{"formula": "hydroxylated m-ZrO₂(-111) surface (4.5 bridging OH/nm²)", "case": "reaction Ru(acac)2(CO)2 → Ru(acac)2(CO)* + CO (Ru(acac)2(CO)2 = bis(acetylacetonato)dicarbonylruthenium), lateral cell area 1.33 nm², under 10 Pa of gas", "xc": "transition-state theory on ωB97M-V//r²SCAN+rVV10", "remark": "r2SCAN+rVV10 missed its lab check on sticking probabilities; crowded by its periodic images; includes a rearrangement of the surface; the adsorbed molecule has a nearly broken bond; with estimated vibrations", "log10 of the rate constant of the reaction from the adsorbed state in s⁻¹ (250 °C)": -10.0}
{"formula": "clean (100) surface of TiN", "case": "reaction Ru(EtCp)(NC4H4) → Ru(EtCp)* + NC4H4* (Ru(EtCp)(NC4H4) = (ethylcyclopentadienyl)(pyrrolyl)ruthenium) at a full inhibitor layer of butanethiol (bound by BuSH → C4H9S* + ½ H2; 5.6 per nm²), less one molecule per cell,, lateral cell area 1.78 nm², under 10 Pa of gas", "xc": "transition-state theory on rev-vdW-DF2//r²SCAN+rVV10", "remark": "not checked against measurements; from a constrained structure, not a true saddle; the reference layer relaxed to a lower form; with estimated vibrations", "log10 of the rate constant of the reaction from the adsorbed state in s⁻¹ (250 °C)": -31.7}
{"formula": "a-Si₃N₄ surface bearing 4.3 NH₂ groups and 4.3 NH groups per nm²", "case": "reaction N-[C6H12BO2]* + HfCl4 → N-HfCl3* + [C6H12BO2]Cl at a full inhibitor layer of pinacolborane (bound by HBpin + H* → BC6H12O2* + H2; 1.7 per nm²), less one molecule per cell,, lateral cell area 1.16 nm², under 10 Pa of gas", "xc": "transition-state theory on HSE06-D3(BJ)//r²SCAN+rVV10", "remark": "not checked against measurements; its edge-sharing tetrahedra may be unusually reactive; one patch of a glass that a learned potential made; the slab has a lower form; with estimated vibrations", "log10 of the rate constant of the reaction from the adsorbed state in s⁻¹ (250 °C)": -10.2}
{"formula": "a-Ta₂O₅ (4.7 OH/nm²)", "case": "reaction Mo(MeCp)(CO)2(NO) → Mo(CO)2(NO)* + MeCp* (Mo(MeCp)(CO)2(NO) = dicarbonyl(methylcyclopentadienyl)(nitrosyl)molybdenum), lateral cell area 1.27 nm², under 10 Pa of gas", "xc": "transition-state theory on optB88-vdW//r²SCAN+rVV10", "remark": "r2SCAN+rVV10 missed its lab check on sticking probabilities; one patch of a glass that a learned potential made; the saddle may be that of another motion; the slab has a lower form; with estimated vibrations", "log10 of the rate constant of the reaction from the adsorbed state in s⁻¹ (250 °C)": -4.3}
{"formula": "amorphous MoO₃ with 4.1 OH/nm² (model of the native oxide on Mo)", "case": "reaction RuCp2 → Ru(C5H5)* + C5H5* (RuCp2 = bis(cyclopentadienyl)ruthenium), lateral cell area 1.46 nm², under 10 Pa of gas", "xc": "transition-state theory on rev-vdW-DF2//r²SCAN+rVV10", "remark": "this method missed its lab check on sticking probabilities; a higher saddle may lie on the way; a lower path may exist; a structure isn't fully relaxed; an electron probably moves on adsorption; one patch of a glass that a learned potential made; the adsorbed molecule is an ion; the path was followed in a higher electronic state; the saddle covers only part of the step; with estimated vibrations", "log10 of the rate constant of the reaction from the adsorbed state in s⁻¹ (250 °C)": -15.7}
{"formula": "clean Mo(110)", "case": "reaction [C4H9S]* + Ta(NtBu)(NMe2)3 → NMe2* + [C4H9S]Ta(NtBu)(NMe2)2 (Ta(NtBu)(NMe2)3 = (tert-butylimido)tris(dimethylamido)tantalum) at a full inhibitor layer of butanethiol (bound by BuSH → C4H9S* + ½ H2; 5.9 per nm²), lateral cell area 1.54 nm², under 10 Pa of gas", "xc": "transition-state theory on optB88-vdW//r²SCAN+rVV10", "remark": "not checked against measurements; a surface atom is drawn up, over an unknown barrier; an inhibitor lifts off the surface, over an unknown barrier; from a constrained structure, not a true saddle; with estimated vibrations", "log10 of the rate constant of the reaction from the adsorbed state in s⁻¹ (250 °C)": -71.6}
{"formula": "hydroxylated monoclinic HfO2(-111), with 2.3 terminal OH and 2.3 bridging OH per nm²", "case": "reaction Hf(NMe2)4 → Hf(NMe2)3* + NMe2* (Hf(NMe2)4 = tetrakis(dimethylamido)hafnium) at a full inhibitor layer of (dimethylamino)trimethylsilane (bound by SiMe3(NMe2) + H* → SiC3H9* + C2H7N; 3.1 per nm²), 1.31 nm² cell, gas at 10 Pa", "xc": "transition-state theory on optB88-vdW//r²SCAN+rVV10", "remark": "not checked against measurements; from a constrained structure, not a true saddle; with estimated vibrations", "log10 of the rate constant of the reaction from the adsorbed state in s⁻¹ (250 °C)": -40.1}
{"formula": "methylated amorphous SiO2 (a model of SiOCH), with 2.8 Si-CH3 and 1.4 OH per nm²", "case": "reaction O-[C3H9Si]* + Mn(iPr-amd)2 → O-Mn(iPr-amd)* + [C3H9Si]iPr-amd (Mn(iPr-amd)2 = bis(N,N'-diisopropylacetamidinato)manganese) at a full inhibitor layer of (dimethylamino)trimethylsilane (bound by SiMe3(NMe2) + H* → SiC3H9* + C2H7N; 0.7 per nm²), 1.45 nm² cell, gas at 10 Pa", "xc": "transition-state theory on ωB97M-V//r²SCAN+rVV10", "remark": "not checked against measurements; one patch of a glass that a learned potential made; the slab may have a lower form; with estimated vibrations", "log10 of the rate constant of the reaction from the adsorbed state in s⁻¹ (250 °C)": -10.2}
{"formula": "bare Cu(111)", "case": "reaction [C6H5N]H* + HfCp(OMe)3 → [C6H5N]Hf(C5H5)(OMe)2* + MeOH (HfCp(OMe)3 = (cyclopentadienyl)trimethoxohafnium) at a full inhibitor layer of aniline (bound by aniline → C6H6N* + ½ H2; 5.4 per nm²), less one molecule per cell,, 1.48 nm² cell, gas at 10 Pa", "xc": "transition-state theory on rev-vdW-DF2//r²SCAN+rVV10", "remark": "not checked against measurements; with estimated vibrations", "log10 of the rate constant of the reaction from the adsorbed state in s⁻¹ (250 °C)": -15.9}
{"formula": "clean W(110)", "case": "reaction Hf(NEtMe)4 → Hf(NEtMe)3* + NEtMe* (Hf(NEtMe)4 = tetrakis(ethylmethylamido)hafnium) at a full inhibitor layer of aniline (bound by aniline → C6H6N* + ½ H2; 2.7 per nm²), lateral cell area 1.48 nm², under 10 Pa of gas", "xc": "transition-state theory on rev-vdW-DF2//r²SCAN+rVV10", "remark": "not checked against measurements; from a constrained structure, not a true saddle; the inhibitors move aside, over an unknown barrier; with estimated vibrations", "log10 of the rate constant of the reaction from the adsorbed state in s⁻¹ (250 °C)": -23.7}
{"formula": "hydroxyl-covered hexagonal La₂O₃(0001) (OH coverage 10.0 nm⁻²)", "case": "reaction HfCl4 → HfCl3* + Cl* at a full inhibitor layer of butanethiol (bound by BuSH + OH* → C4H9S* + H2O; 5.8 per nm²), less one molecule per cell,, lateral cell area 1.20 nm², under 10 Pa of gas", "xc": "transition-state theory on optB88-vdW//r²SCAN+rVV10", "remark": "not checked against measurements; from a constrained structure, not a true saddle; other bonds change too; the inhibitors move aside, over an unknown barrier; the slab has a lower form; the surface has many forms, and lower ones may exist; the top may be a constrained point on the way into the layer; with estimated vibrations", "log10 of the rate constant of the reaction from the adsorbed state in s⁻¹ (250 °C)": 4.3}
{"formula": "non-crystalline TiO₂ (OH coverage 4.1 nm⁻²) carrying the adduct of O-H* + Mo(cht)(CO)₃ → O-Mo(CO)₃(cht·H)*", "case": "reaction Mo(CO)3(cht·H)* + H2 → MoH(CO)3* + cht·H2, lateral cell area 1.46 nm², under 10 Pa of gas", "xc": "transition-state theory on ωB97M-V//r²SCAN+rVV10", "remark": "not checked against measurements; one patch of a glass that a learned potential made; with estimated vibrations", "log10 of the rate constant of the reaction from the adsorbed state in s⁻¹ (250 °C)": 0.9}
{"formula": "amorphous Si₂N₂O substrate exposing 1.7 NH₂, 3.4 OH and 3.4 NH sites per square nanometer", "case": "reaction O-H* + Ru(PhEt)(Et-chd) → O-Ru(Et-chd)(PhEt·H)* (Ru(PhEt)(Et-chd) = (1-ethyl-1,4-cyclohexadiene)(ethylbenzene)ruthenium), lateral cell area 1.18 nm², under 10 Pa of gas", "xc": "transition-state theory on rev-vdW-DF2//r²SCAN+rVV10", "remark": "this method missed its lab check on sticking probabilities; a higher saddle may lie on the way; a lower path may exist; an unconfirmed saddle; crowded by its periodic images; from a constrained structure, not a true saddle; its edge-sharing tetrahedra may be unusually reactive; one patch of a glass that a learned potential made; the slab has a lower form; with estimated vibrations", "log10 of the rate constant of the reaction from the adsorbed state in s⁻¹ (250 °C)": -2.3}
{"formula": "H-passivated Si(100)-2×1 with each dimer atom bonded to one H", "case": "reaction Si-H* + SnCl4 → Si-SnCl3* + HCl, lateral cell area 1.18 nm², under 10 Pa of gas", "xc": "transition-state theory on ωB97M-V//r²SCAN+rVV10", "remark": "r2SCAN+rVV10 missed its lab check on sticking probabilities; an approximate top, which may be no true saddle", "log10 of the rate constant of the reaction from the adsorbed state in s⁻¹ (250 °C)": -0.7}
{"formula": "bare NiAl(110)", "case": "reaction Ru(tmm)(CO)3 → Ru(CO)3* + tmm* (Ru(tmm)(CO)3 = tricarbonyl(trimethylenemethane)ruthenium), 0.92 nm² cell, gas at 10 Pa", "xc": "transition-state theory on optB88-vdW//r²SCAN+rVV10", "remark": "r2SCAN+rVV10 missed its lab check on sticking probabilities; a higher saddle may lie on the way; the adsorbed molecule has a nearly broken bond; the saddle covers only part of the step; the saddle may be that of another motion", "log10 of the rate constant of the reaction from the adsorbed state in s⁻¹ (250 °C)": 11.5}
{"formula": "hydroxylated wurtzite ZnO(0001), with 5.6 bridging OH per nm²", "case": "reaction [C6H6N]* + HfCl4 → Cl* + [C6H6N]HfCl3 at a full inhibitor layer of aniline (bound by aniline + OH* → C6H6N* + H2O; 4.9 per nm²), less one molecule per cell,, 1.44 nm² cell, gas at 10 Pa", "xc": "transition-state theory on rev-vdW-DF2//r²SCAN+rVV10", "remark": "not checked against measurements; from a constrained structure, not a true saddle; the constraint may raise the top; the polar slab has an unscreened field; with estimated vibrations", "log10 of the rate constant of the reaction from the adsorbed state in s⁻¹ (250 °C)": -1.0}
{"formula": "(0001) surface of wurtzite CoO bearing 5.7 bridging OH groups per square nanometre, representing cobalt native oxide", "case": "reaction O-[C3H9Si]* + Ru(EtCp)2 → O-Ru(EtCp)* + [C3H9Si]EtCp (Ru(EtCp)2 = bis(ethylcyclopentadienyl)ruthenium) at a full inhibitor layer of (dimethylamino)trimethylsilane (bound by SiMe3(NMe2) + H* → SiC3H9* + C2H7N; 2.8 per nm²), less one molecule per cell,, lateral cell area 1.40 nm², under 10 Pa of gas", "xc": "transition-state theory on rev-vdW-DF2//r²SCAN+rVV10", "remark": "not checked against measurements; a higher saddle may lie on the way; from a constrained structure, not a true saddle; this method nearly closes the oxide's gap; with estimated vibrations", "log10 of the rate constant of the reaction from the adsorbed state in s⁻¹ (250 °C)": -23.2}
{"formula": "clean Rh(111)", "case": "reaction Hf(NMe2)4 → C8H23HfN4* + H* (by C-H scission; Hf(NMe2)4 = tetrakis(dimethylamido)hafnium) at a full inhibitor layer of aniline (bound by aniline → C6H6N* + ½ H2; 3.0 per nm²), lateral cell area 0.99 nm², under 10 Pa of gas", "xc": "transition-state theory on optB88-vdW//r²SCAN+rVV10", "remark": "not checked against measurements; its electronic state is in doubt; r2SCAN+rVV10's magnetism here may be an artefact; with estimated vibrations", "log10 of the rate constant of the reaction from the adsorbed state in s⁻¹ (250 °C)": -1.0}
{"formula": "a-WO₃ surface (4.1 OH nm⁻²) representing the native oxide of tungsten", "case": "reaction Mo(cht)(CO)3 → C10H7MoO3* + H* (by C-H scission; Mo(cht)(CO)3 = tricarbonyl(cycloheptatriene)molybdenum), lateral cell area 1.46 nm², under 10 Pa of gas", "xc": "transition-state theory on optB88-vdW//r²SCAN+rVV10", "remark": "r2SCAN+rVV10 missed its lab check on sticking probabilities; a higher saddle may lie on the way; an unconfirmed saddle; an upper limit; one patch of a glass that a learned potential made; with estimated vibrations", "log10 of the rate constant of the reaction from the adsorbed state in s⁻¹ (250 °C)": -7.4}
{"formula": "clean Ru(0001)", "case": "reaction Hf(NMe2)4 → Hf(NMe2)3* + NMe2* (Hf(NMe2)4 = tetrakis(dimethylamido)hafnium) at a full inhibitor layer of butyltrihydroxysilane (bound by Si(nBu)(OH)3 → SiC4H11O3* + ½ H2; 5.1 per nm²), lateral cell area 1.57 nm², under 10 Pa of gas", "xc": "transition-state theory on optB88-vdW//r²SCAN+rVV10", "remark": "not checked against measurements; a surface atom is drawn up, over an unknown barrier; from a constrained structure, not a true saddle; includes a rearrangement of the surface; its electronic state is in doubt; the inhibitors move aside, over an unknown barrier; with estimated vibrations", "log10 of the rate constant of the reaction from the adsorbed state in s⁻¹ (250 °C)": -53.6}
{"formula": "a-Al₂O₃ (7.2 OH/nm²)", "case": "reaction O-[C4H11Si]* + MoO2Cl2 → O-MoOCl2(O[C4H11Si])* at a full inhibitor layer of butylsilane (bound by SiH3(nBu) + H* → SiC4H11* + H2; 2.7 per nm²), lateral cell area 1.11 nm², under 10 Pa of gas", "xc": "transition-state theory on rev-vdW-DF2//r²SCAN+rVV10", "remark": "not checked against measurements; from a constrained structure, not a true saddle; one patch of a glass that a learned potential made; the slab has a lower form; with estimated vibrations", "log10 of the rate constant of the reaction from the adsorbed state in s⁻¹ (400 °C)": 6.6}